DFT results

P at the symmetric Σ11 (113)[1-10] tilt GB in face-centered cubic Cu, solute in place of Cu, solute density per area 1.18 nm⁻²
functional: r²SCAN + Landauer transport
remark: this method missed its lab check on pure metals' clean boundaries; may not be converged
additional specific resistance due to the solute: 0.118 fΩ m²
ASR (area-specific resistance): 0.183 fΩ m²
average electron reflection coefficient: 17.2 %
Landauer conductance per unit area: 0.9397 ×10¹⁵ S/m²

Si at the Σ9 (221)[1-10] symmetric tilt boundary in body-centred cubic Mo, solute in place of Mo, solute density per area 1.12 nm⁻²
functional: PBEsol + Landauer transport
remark: the same calculation in r2SCAN missed its lab check on pure metals' clean boundaries; may not be converged
additional specific resistance due to the solute: -0.038 fΩ m²
ASR (area-specific resistance): 0.808 fΩ m²
average electron reflection coefficient: 50.0 %
Landauer conductance per unit area: 0.6190 ×10¹⁵ S/m²

C guest atoms at the symmetric (11-21)[1-100] tilt boundary of hcp Ru, interstitial, 1.19 solute atoms/nm²
functional: LAK + Landauer transport
remark: the same calculation in r2SCAN missed its lab check on pure metals' clean boundaries; may not be converged
additional specific resistance due to the solute: 0.077 fΩ m²
ASR (area-specific resistance): 0.475 fΩ m²
average electron reflection coefficient: 42.7 %
Landauer conductance per unit area: 0.8986 ×10¹⁵ S/m²